DFT results

rhombohedral GaRu2Sc4Sn [R-3m, no. 166], neutral scandium-site vacancy (next to 1 Ga, 4 Ru, 6 Sc and 3 Sn), 32-atom cell | GGA-PBEsol | DOS near EF (about ±0.4 eV): 0.541 states/eV per atom
Nb2WSi3C6 [P3m1], neutral Nb-on-W antisite, 48-atom cell | HSEsol | DOS near EF (about ±0.4 eV): 0.183 states/eV per atom
MgCu3Zn9 [P-1], neutral Cu vacancy (next to 2 Cu and 8 Zn), 26-atom cell | r²SCAN | DOS near EF (about ±0.4 eV): 0.245 states/eV per atom
hexagonal InZr2 [P63/mmc, no. 194], neutral zirconium-site vacancy (14-fold site), 36-atom cell | r²SCAN+D3(BJ) | DOS near EF (about ±0.4 eV): 0.914 states/eV per atom
Cs2NbClI5 [I4mm], neutral I vacancy (site 2 of 2), 36-atom cell | r²SCAN+SOC | DOS near EF (about ±0.4 eV): 0.753 states/eV per atom
Ba2RuZnN [P4/mmm], C substituting for N, 1 in 6 | GGA-PBEsol | DOS near EF (about ±0.4 eV): 0.536 states/eV per atom
rhombohedral Mg4Pt3 [R-3m, no. 166], gold dopant on a platinum site (14-fold site), 1 in 12 | HSE | DOS near EF (about ±0.4 eV): 0.285 states/eV per atom
Nb2Si3C5 [P3m1], Ge substituting for C (site 3 of 5), 1 in 20 | BEEF-vdW | DOS near EF (about ±0.4 eV): 0.349 states/eV per atom
trigonal C5MoSi2Ta2 [P3m1, no. 156], boron dopant on a silicon site (site 1 of 2), 1 in 8 | rev-vdW-DF2 | DOS near EF (about ±0.4 eV): 0.428 states/eV per atom
TiSi3TaC5 [P3m1] | HSE | DOS near EF (about ±0.4 eV): 0.169 states/eV per atom
monoclinic Al4Cu5Ni [Cm, no. 8] | DFT-LDA | DOS near EF (about ±0.4 eV): 0.316 states/eV per atom
hexagonal OSn3Ti5 [P63/mcm, no. 193] | GGA-PBEsol | DOS near EF (about ±0.4 eV): 0.700 states/eV per atom
tetragonal Ca5Ge3 [I4/mcm, no. 140], antimony dopant on a germanium site (8-fold site), 1 in 12 | rSCAN | DOS near EF (about ±0.4 eV): 0.301 states/eV per atom
monoclinic Ga8Mg3Sr3 [C2/m, no. 12] | DFT-LDA | DOS near EF (about ±0.4 eV): 0.326 states/eV per atom
monoclinic Nb5Ta2 [C2/m, no. 12] | r²SCAN | DOS near EF (about ±0.4 eV): 1.303 states/eV per atom
tetragonal HfNi2Si2 [I4/mmm, no. 139], lithium dopant on a silicon site, 10% Li | rMS-RPBEl | DOS near EF (about ±0.4 eV): 0.592 states/eV per atom
tetragonal Ag3InLa2Zn4 [P-4m2, no. 115], neutral antisite lanthanum on the silver sublattice (4-fold site), 30-atom cell | BEEF-vdW | DOS near EF (about ±0.4 eV): 0.700 states/eV per atom
trigonal La3Pt2RhSn3 [P31m, no. 157] | optB88-vdW | DOS near EF (about ±0.4 eV): 0.432 states/eV per atom
Y2Fe2In [P2/m] | HSE | DOS near EF (about ±0.4 eV): 0.513 states/eV per atom
orthorhombic N7Ti4VZr2 [Imm2, no. 44], carbon dopant on a nitrogen site (site 2 of 7), 14.3% C | rMS-RPBEl | DOS near EF (about ±0.4 eV): 0.426 states/eV per atom
tetragonal Au2BaGa2 [I4/mmm, no. 139], silver dopant on a gold site, 1 in 10 | r²SCAN | DOS near EF (about ±0.4 eV): 0.499 states/eV per atom
ZrS [P4/nmm] | DFT-LDA | DOS near EF (about ±0.4 eV): 0.605 states/eV per atom
MnIn2SnO6 [R-3], neutral Sn-on-In antisite, 30-atom cell | GGA-PBEsol (remark: not the ground state) | DOS near EF (about ±0.4 eV): 0.076 states/eV per atom | spin polarisation of the electronic states near the Fermi level: 15.29 % | total magnetic moment per cell: 14.86 μ_B | maximum atom-resolved spin moment: 4.214 μ_B
tetragonal In3Ni [P42/mnm, no. 136], cadmium dopant on an indium site (6-fold site), 1 in 24 | GGA-PBEsol | DOS near EF (about ±0.4 eV): 0.469 states/eV per atom